Q: What does r2SCAN+U+rVV10 give for molybdenum pentoxide (Pmmn, no. 59) (remark: without LO-TO splitting)?
A: The top zone-centre optical mode is 891 cm⁻¹.